First-principles data

With rev-vdW-DF2, we obtain for outward S diffusion at CoSi₂(111) (Si-terminated) (2.0 S atoms/nm², from its most stable site 2.58 to 5.16 Å deep to that up to 2.58 Å deep) (remark: not checked against measurements; the thin clean slab is slightly more stable with its upper planes slid; metastable, as a structure with a displaced host atom lies over 1 eV lower; the saddle leads to a state with a displaced host atom; not the effective barrier, as the route passes a lower minimum that would trap the atom) an energy of the saddle point relative to the starting site (without zero-point energy) of 0.24 eV.